We ran r²SCAN+U on Bi2FeHfO6 (space group #14) and found that its electron effective mass me* at 6° from c is 0.62 m0, its electron eff. mass (6° off the (100) normal) is 1.6 m0 and its electron effective mass along the b axis is 2.4 m0.

We ran r²SCAN+rVV10 on C30H30CoN4O10 (space group #2) and found that its electron effective mass m* along a direction tilted 9° from the reciprocal axis b* is 2.2 m0, its electron effective mass me* at 13° from c is 8.8 m0 and its electron eff. mass (17° off the (100) normal) is 16 m0.

We ran r²SCAN+rVV10 on CsKSn2Bi2 (space group #156) and found that its me* in the ab plane is 0.24 m0 and its c-axis electron effective mass is 0.16 m0.

We ran DFT-r2SCAN on Cs2ZnO2 (space group #14) and found that its effective mass of electrons at an angle of 17° to [10−1] is 0.38 m0, its electron effective mass along the b axis is 0.43 m0 and its effective mass of electrons at an angle of 14° to [101] is 0.45 m0.